An ordered monolayer of the alkyne C14H26 (R-C≡CH → RCC* + ½ H2, R = dodecyl) on bare RuAl(110) (3.99 molecules per nm², 1 per cell) was studied in rev-vdW-DF2 (remark: this kind of calculation missed its lab check; r2SCAN+rVV10's magnetism here may be an artefact; such changes were mostly too negative), where its ΔΦ equals -0.74 eV.
Substitutional S on the C site next to substitutional vanadium on the Si site in 4H-silicon carbide in P6_3mc, #186 (in its lowest form at each charge) was studied in HSE06 (remark: not checked against measurements), where its (+1/0) charge transition level above the VBM at -1.5% hydrostatic volume change equals 2.868 eV, its (+1/0) charge transition level above the VBM at +1.5% hydrostatic volume change equals 2.809 eV, its (+1/0) charge transition level above the VBM at -2% biaxial strain in the (001) plane equals 2.879 eV, its (+1/0) charge transition level above the VBM at +2% biaxial strain in the (001) plane equals 2.607 eV, its defect level E(+1/0) − E_v in the most stable orientation, uniaxially stressed along [100] to -1% strain equals 2.793 eV and its defect level E(+1/0) − E_v in the most stable orientation, uniaxially stressed along [100] to +1% strain equals 2.770 eV.
Within rev-vdW-DF2, the reaction SiHCl3* → SiCl3* + H* on Si-terminated tetragonal WSi2(112) precovered with 14.5 F per nm² (1.24 nm² cell) (remark: this method missed its lab check on clean surfaces' barriers; the layer has a lower arrangement that the search missed; the surface itself rearranges; counts from the reactant's rearranged layer; may include a further rebuilding of the surface; the barrier may be too low, as DFT didn't follow the whole path) is found to have an E_TS relative to the gas-phase reactant of 1.36 eV.
Within r2SCAN+rVV10, a short-circuited Mo(110)/ZrO2(001)/Mo(110) capacitor with a polar Pca2_1 film (8 cation planes thick, bcc Mo strained to fit the film, abrupt single-domain model, polarization counted from cubic fluorite, with 1/2 N added for each outermost cation at its top interface, polarized away from the top interface) (remark: the same calculation in HSE06 missed its lab check) is found to have an n-type Schottky barrier with polarisation pointing away from the interface of 1.52 eV, an n-type Schottky barrier with polarisation pointing towards the interface of 1.45 eV, a Schottky barrier for holes Φ_Bp (P away from the contact) of 2.90 eV and a p-type Schottky barrier with polarisation pointing towards the interface of 2.97 eV.
Within BEEF-vdW on rev-vdW-DF2 geometries, an ordered monolayer of the thiol C6H6S (R-SH → RS* + ½ H2, R = phenyl) on unmodified niobium (110) (3.72 molecules per nm², 2 per cell) (remark: not checked against measurements) is found to have a work function Φ of the uncoated substrate of 4.67 eV.
The Al_Zr–H_i complex in HZO in Pc, #7 (polar orthorhombic phase, Hf and Zr in alternate (001) planes, charge +1, spin 1/2, about C1 symmetry, nucleus: Zr with 7 O at 2.04 to 2.25 Å, 2.04 Å from the atom with the most spin) was studied in r2SCAN on HSE06 geometries (remark: a lower, rearranged state exists), where its ⁹¹Zr quadrupole coupling constant C_Q equals 32.5 MHz and its atomic spin population (Voronoi partitioning) equals -0.017 electrons.
Within RPBE on r2SCAN geometries, Cu diffusing by the vacancy mechanism in nickel disilicide in Fm-3m, #225 (on Si's site, paired with a vacancy of Si, rich limits set by the pure elements or spontaneous vacancies, ignoring other compounds) (remark: the same calculation in r2SCAN missed its lab check; diffusion in real samples may be far faster) is found to have an activation energy for diffusion including vacancy formation in the nickel-rich limit of 1.63 eV and an activation energy for diffusion including vacancy formation in the silicon-rich limit of 2.10 eV.
Within harmonic transition-state theory on RPBE//rev-vdW-DF2, the reaction Cu(cyclo[CH2CH2CHCHCH2CHCHCH])(hfac)* → Cu(hfac)* + cyclo[CH2CH2CHCHCH2CHCHCH]* on Al/Cu-terminated θ-CuAl2(101) (hfac: hexafluoroacetylacetonate) is found to have a log10(k_rev/s⁻¹) at 300 °C, per site at unit coverages of 6.1.
A C atom (bonded to 2 H, C and Zn, and to Zr of the surface) of intact adsorbed ZnEt2 on bare (-111) surface of monoclinic ZrO2 (coverage 0.75 per nm²) was studied in HSE06 ΔSCF on r2SCAN+rVV10 geometries (remark: not checked against measurements), where its C 1s binding energy shift referenced to C bonded to 2 H, C and Zn in gaseous diethylzinc equals -0.91 eV.
the reaction CH2N* → CH2* + N* on Al-terminated NiAl(100) was studied in harmonic transition-state theory on rev-vdW-DF2 (remark: this method missed its lab check on barriers), where its log10(k_f/s⁻¹) at 200 °C equals 0.1, its log10(k_f/s⁻¹) at 300 °C equals 2.5, its log10(k_f/s⁻¹) at 400 °C equals 4.1 and its log10(k_rev/s⁻¹) at 300 °C, per site at unit coverages equals -7.4.
Within r2SCAN-D4/SMD//B3LYP-D4, the aqueous cleavage of the Si-O bond of Si(C2H5)(OH)2-OSiH3 (a cluster model of a low-k film or a silane's monolayer) by H3PO4 (3 further explicit waters, etchant at 1 mol/L, associative path) (remark: this method missed its lab check) is found to have a relative free energy of the product complex (PC) at 25 °C, with the sum of the isolated reactants set to zero of 20.7 kJ/mol.
Within r²SCAN, Fe_Ge in tetragonal germanium dioxide (net spin 4 μB at charge 0 and 5 μB at charge -1, in a metastable form at charge 0) (remark: a lower electronic state was found; such barriers missed their lab check, and real ones can be far lower) is found to have an electron capture barrier E_b (classical, CCD, initial charge state q = 0) of 0.09 eV, an activation barrier for capture of an electron at charge 0, Marcus model of 0.14 eV, a classical hole capture barrier at charge -1 from the configuration coordinate diagram of 0.00 eV and a ΔE_b for h⁺ capture (Marcus), initial charge state -1 of 0.00 eV.
Within PBEsol on r2SCAN+rVV10 geometries, a shorted capacitor of polar (Pca21) Hf0.5Zr0.5O2 (001) between N-ended TiN(111) electrodes (8 cation planes thick, ordered alloy, rock-salt TiN strained to fit the film, abrupt single-domain model, polarization counted from cubic fluorite, with 1/2 O added and 1/2 H added for each outermost cation at its top interface, at the top electrode) (remark: the same calculation in r2SCAN+rVV10 missed its lab check; an electrode reconstructed; includes any change in the interface's bonding) is found to have an electron barrier change ΔΦ_n upon polarization switching (away from the electrode minus toward it) of 0.82 eV.
Within rev-vdW-DF2, a bilayer of GaSe-type GaInSe2 (Se-Ga-In-Se from the bottom) on ZrSe2 sliding from AbC AccA to AbC BaaB stacking (sites lettered from the bottom, anions in capitals, strained to a common lattice) (remark: not checked against measurements) is found to have a lattice parameter of 3.834 Å, a change in the vacuum-to-vacuum electric potential difference, top minus bottom of -107.3 mV and a switchable 2D polarisation (half the magnitude of the change in vertical dipole per unit area) of 0.475 pC/m.
Within HSE06//r2SCAN+rVV10, the reaction HCl(g) → HCl(surface, split or whole) on Ge(111)-H surface (one H on each top Ge atom) at an adsorbed HCl coverage of 3.2 per nm² (1.25 nm² cell) (remark: r2SCAN+rVV10 missed its lab check on metals; a rebuilt layer, which a real surface needn't reach) is found to have a mean energy change of the reaction on going from zero to this coverage of -0.09 eV and a coverage-averaged reaction energy, 2.4 nm⁻² → this coverage of -0.23 eV.
Si-Si bond breaking by HF in the presence of H3O⁺ in water for silicon modeled as a SiHF2-SiH3 cluster (3 further explicit waters, etchant at 1 mol/L, its parts already together, associative path) was studied in r2SCAN-D4/SMD//B3LYP-D4 (remark: this method missed its lab check; the change with temperature is unreliable), where its per-bond log10 TST rate (rate in s⁻¹) for 1 M preassociated etchant at T = 80 °C equals -4.5.
the gas-phase dissociative ionization e⁻ + InCl2(iPr-amd) → InCl2 + iPr-amd⁺ (rearranged) + 2 e⁻ (iPr-amd: N,N'-diisopropylacetamidinato) was studied in ωB97M-V//ωB97X-D3(BJ) (remark: not checked against measurements), where its thermochemical threshold at 0 K equals 9.20 eV.
the gas-phase dissociative ionization e⁻ + CoEt(CO)4 → Co(CO)4⁺ + C2H5 + 2 e⁻ was studied in r2SCAN-D4//ωB97X-D3(BJ) (remark: not checked against measurements; the double hybrid and the other functionals disagree; a ground state's spin is unsure), where its thermochemical threshold at 0 K equals 9.66 eV.
the gas-phase formation of SiBr3I and SiH2BrI from SiBr4 and SiH2I2 via ligand exchange was studied in transition-state theory with Eckart tunneling on PW6B95-D3(BJ)//ωB97X-D3(BJ) (remark: not checked against measurements), where its log10 of the high-pressure-limit rate constant (cm³ molecule⁻¹ s⁻¹) at 100 °C equals -37.5, its log10 of the high-pressure-limit rate constant (cm³ molecule⁻¹ s⁻¹) at 200 °C equals -32.8, its log10 of the high-pressure-limit rate constant (cm³ molecule⁻¹ s⁻¹) at 300 °C equals -29.7 and its log10 of the high-pressure-limit rate constant (cm³ molecule⁻¹ s⁻¹) at 400 °C equals -27.5.
Cl on P's site in zinc-blende GaP in F-43m (neutral, Cl relaxed off the site) was studied in PBEsol (partly with r2SCAN force constants) + T-matrix and Boltzmann transport (remark: the same calculation in r2SCAN missed its lab check; rough, as an atom is too loosely held to be harmonic), where its phonon thermal conductivity at 300 K and a defect density of 1 × 10¹⁷ cm⁻³ equals 94.9 W/(m K), its k_L (300 K, defect conc. 1e18 cm⁻³) equals 82.9 W/(m K), its κ_ph (T = 300 K, n_def = 1 × 10¹⁹ cm⁻³) equals 52.7 W/(m K) and its lattice thermal conductivity κ_L (300 K, 1e20 defects/cm³) equals 22.8 W/(m K).
Within LAK on r2SCAN geometries, an In atom (bonded to 5 O; to 6 O without the defect; 2.64 Å from the defect) at an O vacancy (charge +2; the missing O was bonded to 3 In; nearest metals In at 2.2 Å, In at 2.4 Å, In at 2.6 Å, In at 3.0 Å and In at 3.4 Å) in amorphous In2O3 (remark: such values missed their lab check, which had only other elements; a learned potential made the glass; the sign means little, as η is near 1) is found to have a ¹¹⁵In NQCC (C_Q) of -141 MHz.
Within HSE06 ΔSCF on r2SCAN geometries, the Be_Ga–S_N complex in wurtzite gallium nitride in P6_3mc, #186 (charge 0, atom: S with 1 Be at 2.14 Å and 3 Ga at 2.24 to 2.25 Å, part of the defect) (remark: such values missed their lab check, which had only other elements) is found to have a S 2p XPS chemical shift vs. S on the N site (q = +1) of -0.76 eV.
The F_O–Ti_Hf complex in monoclinic hafnium oxide (on the O site with 3 Hf neighbours at a mean 2.08 Å, net spin 1 μB at charge 0 and 2 μB at charge -1) was studied in HISS, where its configuration-coordinate difference ΔQ between the q = 0 and q = -1 equilibrium geometries equals 1.45 amu^½ Å and its maximum ionic displacement between the 0 and -1 charge states equals 0.12 Å.
NH2 on α-cristobalite SiO2 (101) with 4.9 Cl per square nanometre (coverage 0.61 per nm², reacted: its N on 1 Si, Cl came loose from the slab, and in the surface 1 Si-Cl bond opened) was studied in ωB97M-V//r2SCAN+rVV10 (remark: not checked against measurements; other products may be lower), where its reactive adsorption energy from the gas (negative if exothermic) equals -0.69 eV.
antipolar orthorhombic (Pbca) HfO2 with Er on 6.25% of the cation sites and compensating vacancies on 1.56% of the O sites (clamped to the polar phase's (001) plane at -2% biaxial strain, in its own lowest orientation, one quasi-random Hf30Er2O63 cell) was studied in r2SCAN+rVV10 (remark: not checked against measurements; 4f levels left out), where its calculated VBM–CBM gap (counting any defect levels) equals 4.3 eV.
Within PBEsol ΔSCF on r2SCAN geometries, Ge on Ga's site next to interstitial H in beta-Ga2O3 in C2/m (charge 0, on the Ga site with 4 O at 1.84 to 1.87 Å, atom: Ge with 1 H at 1.57 Å and 4 O at 1.82 to 1.87 Å, part of the defect) (remark: such values missed their lab check) is found to have a Ge 2p XPS chemical shift vs. Ge on the Ga site (q = +1) of -1.19 eV.
a substitutional As at the Si of a dangling bond backed by two N and one O, close to the interface between a Si2N2O overlayer and Si(001) (3.4 Å into the amorphous Si2N2O from interface 2) was studied in HSE06 (remark: one site in one model; not checked against measurements), where its passivation reaction energy (negative if exothermic) exchanging atoms with grey As and Si (Fermi level at mid-gap of Si) equals 2.67 eV.
Within PBEsol on r2SCAN geometries, dissolved V in tantalum hemicarbide in P-3m1, #164 (rich limits set by the pure elements or spontaneous vacancies, ignoring other compounds) (remark: the same calculation in r2SCAN missed its lab check) is found to have an activation energy for Ta-vacancy-mediated diffusion at equilibrium under Ta-rich conditions, referenced to the most stable site of 8.84 eV and an activation energy for Ta-vacancy-mediated diffusion at equilibrium under C-rich conditions, referenced to the most stable site of 7.84 eV.
silver in Fm-3m, #225 (in tension along [211], other stresses relaxed) was studied in PBEsol (remark: the same calculation in r2SCAN missed its lab check; in r2SCAN an instability sets in before the peak), where its ideal tensile strength (first maximum of the true stress) equals 8.07 GPa.
Within r²SCAN, an O atom (bonded to 2 In, 1 Ga and 1 Zn; 3.37 Å from the defect) at interstitial H (charge -1; as a hydroxyl; nearest metals Ga at 2.6 Å, In at 2.7 Å, In at 2.7 Å, Zn at 2.8 Å and Zn at 2.8 Å) in amorphous InGaZnO_x (In/Ga/Zn molar ratio 3/1/2) (remark: such values missed their lab check; a learned potential made the glass; metals trap two of the electrons, and in HSE06 such forms are almost never as stable as charge +1; includes a lasting rearrangement of the glass) is found to have a ¹⁷O quadrupolar coupling constant C_Q of 2.06 MHz and a quadrupolar asymmetry parameter η_Q of 0.79.
the gas-phase ion-pair formation e⁻ + Ti(NMe2)(OH) → Ti(OH)⁻ + NMe2⁺ (rearranged) + e⁻ was studied in B2GP-PLYP-D3(BJ)//ωB97X-D3(BJ) (remark: not checked against measurements), where its thermochemical threshold at 0 K equals 8.69 eV.
an unsaturated bond on a Ge atom bonded to three other Ge atoms, close to the interface of GeO2 on Ge(110) (0.9 Å into the Ge from interface 1) was studied in HSE06 (remark: one site in one model; one charge is only metastable; this method failed its lab check on Si and SiC), where its vertical charge transition level above the Ge VBM (charge +1 → 0) equals 0.08 eV, its lattice relaxation energy following the vertical +1 → 0 transition equals 0.31 eV and its configuration-coordinate difference ΔQ between the +1 and 0 charge states equals 4.4 amu^½ Å.